DFT-PBEsol gives Zn8AgSe9 (space group P1) (close pair) an interaction energy of the pair (negative for attraction) of -0.194 eV.
DFT-r2SCAN predicts that As5 In7 Sb1 Sn1 (space group P1) (dopants on mutually distant sites) has an interaction energy of the pair (negative for attraction) of -0.048 eV.
PET-OMat-S (machine-learned potential) gives Tl5HgNb2S8 (thallium mercury niobium sulfide) (space group C2) (short dopant–dopant distance) an interaction energy of the pair (negative for attraction) of -0.164 eV.
MEAM (force field) predicts that intermetallic Cr7Co (space group Im-3m) (dopants on mutually distant sites) has an interaction energy of the pair (negative for attraction) of 0.375 eV.
MACE-MPA-0 (machine-learned potential) gives B1 P6 Pt3 Si8 (space group P1) (pair arrangement: intermediate) (remark: doubtful: this method may have relaxed the cell to another structure than the given one) an interaction energy of the pair (negative for attraction) of 0.228 eV.
SOGGA11 predicts that intermetallic Au8CdCu5Zn2 (space group Cm) (short dopant–dopant distance) (remark: doubtful: it includes the strain energy of another functional's geometry) has an interaction energy of the pair (negative for attraction) of -0.154 eV.
r²SCAN+rVV10 predicts that HfW2MoSi7As (space group Amm2) (middle pair) (remark: doubtful: the reference from which the result counts may be unsound) has an interaction energy of the pair (negative for attraction) of 0.043 eV.
r²SCAN+SOC gives intermetallic Nb9Ni2Pt16 (space group Immm) (short dopant–dopant distance) (remark: doubtful: it includes the strain energy of another functional's geometry) an interaction energy of the pair (negative for attraction) of 0.122 eV.
DFT-HSE06 predicts that intermetallic WAu9Sn2 (space group R3) (dopants on mutually distant sites) (remark: doubtful: it includes the strain energy of another functional's geometry) has an interaction energy of the pair (negative for attraction) of -0.567 eV.
CHGNet 0.3.0 (machine-learned potential) gives Ca2Ta25C27 (calcium tantalum carbide) (space group Immm) (short dopant–dopant distance) an interaction energy of the pair (negative for attraction) of 0.330 eV.
DFT-HSE06 predicts that Nb9 S8 Se1 (space group R3m) (short dopant–dopant distance) (remark: doubtful: it includes the strain energy of another functional's geometry) has an interaction energy of the pair (negative for attraction) of -0.115 eV.
MACE-MPA-0 (machine-learned potential) predicts that Cl1 Pd6 Se7 (space group P2_1/m) (pair arrangement: intermediate) has an interaction energy of the pair (negative for attraction) of 0.065 eV.
HISS predicts that InAg8Te6 (indium silver telluride) (space group P1) (dopants on mutually distant sites) (remark: doubtful: it includes the strain energy of another functional's geometry) has an interaction energy of the pair (negative for attraction) of 0.431 eV.
DFT (LDA) gives Cd7 Mg1 Se4 Te4 (space group Cm) (short dopant–dopant distance) (remark: doubtful: it includes the strain energy of another functional's geometry) an interaction energy of the pair (negative for attraction) of -0.245 eV.
DFT-r2SCAN predicts that Zr8ZnO9 (zirconium zinc oxide) (space group P1) (pair arrangement: intermediate) (remark: doubtful: the cell, or its vacuum, may be too small for this result) has an interaction energy of the pair (negative for attraction) of -0.073 eV.
DFT-r2SCAN predicts that Ru8PbB9 (ruthenium lead boride) (space group Cc) (pair arrangement: intermediate) (remark: doubtful: the cell, or its vacuum, may be too small for this result) has an interaction energy of the pair (negative for attraction) of 0.140 eV.
DFT-r2SCAN gives Ge4 Hf2 O15 S1 Sn2 (space group Cm) (pair arrangement: intermediate) (remark: doubtful: it includes the strain energy of another functional's geometry) an interaction energy of the pair (negative for attraction) of -0.342 eV.
DFT-HSE06 predicts that intermetallic LiW15 (space group R-3m) (short dopant–dopant distance) (remark: doubtful: it includes the strain energy of another functional's geometry) has an interaction energy of the pair (negative for attraction) of 0.096 eV.
TM gives a 2D sheet of Br1 In4 S5 (dopants on mutually distant sites) (remark: doubtful: it includes the strain energy of another functional's geometry) an interaction energy of the pair (negative for attraction) of 0.109 eV.
DFT-HSE06 gives intermetallic Ti17Sn (space group P6/mmm) (short dopant–dopant distance) (remark: doubtful: it includes the strain energy of another functional's geometry) an interaction energy of the pair (negative for attraction) of 0.718 eV.
r²SCAN+SOC gives intermetallic Au8Cu7Mo (space group I4/mmm) (pair arrangement: intermediate) (remark: doubtful: it includes the strain energy of another functional's geometry) an interaction energy of the pair (negative for attraction) of -1.349 eV.
DFT-PBEsol predicts that Ge2 Ni5 S8 Sb1 (space group P-42m) (pair arrangement: intermediate) (remark: doubtful) has an interaction energy of the pair (negative for attraction) of -0.008 eV.
HISS predicts that Zr2Rh25 (space group R-3m) (far pair) (remark: doubtful: it includes the strain energy of another functional's geometry) has an interaction energy of the pair (negative for attraction) of 0.357 eV.
MACE-MPA-0 (machine-learned potential) predicts that Sc7WSi16 (scandium tungsten silicide) (space group C2) (pair arrangement: intermediate) has an interaction energy of the pair (negative for attraction) of 0.036 eV.